Computed values

Task: estimate the GW (G₀W₀@HSE06) result for monoclinic NiCu2SiO4 (P2/m, #10) (+1.6% uniaxial strain along [001], other dimensions held).
Answer: computed E_gap 3.23 eV

Task: estimate the LDA (VWN) result for hexagonal AgBaGe (P-6m2, #187).
Answer: computed E_gap 0.00 eV

Task: estimate the SCAN+rVV10 result for hexagonal AlRuTi6C4 (P-6m2, #187).
Answer: electronic density of states near the Fermi level (within about 0.4 eV) 0.370 states/eV per atom

Task: estimate the r2SCAN+rVV10 result for tetragonal W2MgBaO8 (I-4m2, #119) (remark: doubtful).
Answer: direction-averaged hole mass mh (harmonic mean) 2.028 mₑ